orthorhombic Ni2Y7TeSe (Imm2)
functional: SOGGA
remark: doubtful: it includes the strain energy of another functional's geometry
E_mix (ref. Y7Ni2Te2 and Y7Ni2Se2, both Imm2): 0.684 meV per atom